GaCl<sub>3</sub> on fluorinated monoclinic HfO<sub>2</sub>(-111) with 18.3 F/nm², adsorbed without dissociation, 0.76/nm²; r2SCAN+rVV10 (remark: the surface is metastable, as it has a lower form; a bond of the surface opens); surface deformation energy 0.75 eV; molecular deformation energy on adsorption 0.41 eV; interaction energy of the deformed adsorbate and surface -2.17 eV; nonlocal dispersion component of E<sub>ads</sub> -0.38 eV; adsorption-induced change in zero-point energy 0.03 eV; highest harmonic ν̃ of the adsorbate 470 1/cm
GaMe3 adsorbed on α-cristobalite SiO2(101) with 4.9 single silanols per nm², adsorbed without dissociation, 0.61/nm²; r2SCAN+rVV10; surface deformation energy 0.13 eV; molecular deformation energy on adsorption 0.09 eV; interaction energy of the deformed adsorbate and surface -1.03 eV; nonlocal dispersion component of E<sub>ads</sub> -0.28 eV
NH<sub>3</sub> adsorbate on β-phase Si<sub>3</sub>N<sub>4</sub>(0001) with 6.0 F and 6.0 NH per nm², adsorbed without dissociation, 0.67/nm²; r2SCAN+rVV10; surface deformation energy 0.05 eV; molecular deformation energy on adsorption 0.00 eV; interaction energy of the deformed adsorbate and surface -0.49 eV; nonlocal dispersion component of E<sub>ads</sub> -0.12 eV; adsorption-induced change in zero-point energy 0.06 eV; highest harmonic ν̃ of the adsorbate 3578 1/cm